Calculated properties

LaNiSn2 [Cmcm], r2SCAN-optimized geometry with lattice parameters a < c < b by r2SCAN → specific Sharvin conductance, (001) plane 0.458 ×10¹⁵ S/m², specific Sharvin conductance, (100) plane 0.432 ×10¹⁵ S/m², specific Sharvin conductance, (010) plane 0.336 ×10¹⁵ S/m², specific Sharvin conductance, (110) plane 0.431 ×10¹⁵ S/m², specific Sharvin conductance, (101) plane 0.440 ×10¹⁵ S/m², specific Sharvin conductance, (011) plane 0.456 ×10¹⁵ S/m²
orthorhombic tungsten diphosphide, r2SCAN-optimized geometry with lattice parameters a < c < b by r2SCAN → specific Sharvin conductance, (111) plane 0.189 ×10¹⁵ S/m²